DFT results

gaseous Ta(NtBu)(NMe2), name: (tert-butylimido)(dimethylamido)tantalum | ωB97M-V//ωB97X-D3(BJ) | singlet-to-triplet electronic energy change: 0.54 eV